{"compound": "Y3Ir2Ge3", "space_group": "Cmcm", "method": "r²SCAN", "computed bandgap [eV]": 0.00}
{"compound": "LaPS", "space_group": "Pnma", "method": "r²SCAN", "computed bandgap [eV]": 0.00}
{"compound": "La4GeTeS2Br2", "space_group": "R3m", "system": "start: r²SCAN", "method": "GW (G₀W₀@r2SCAN)", "computed bandgap [eV]": 0.85}
{"compound": "HfFe4As2", "space_group": "P42/mnm", "method": "r²SCAN", "computed bandgap [eV]": 0.00}
{"compound": "BaSrOTe", "space_group": "P4/nmm", "method": "HSE", "computed bandgap [eV]": 2.45}
{"compound": "ThTeO4", "space_group": "P2/c", "method": "r2SCANh", "computed bandgap [eV]": 3.03}
{"compound": "BaCaGe", "space_group": "Pnma", "method": "HSE", "computed bandgap [eV]": 0.67}
{"compound": "Li2TeF6", "space_group": "P31m", "method": "HSE", "computed bandgap [eV]": 5.93}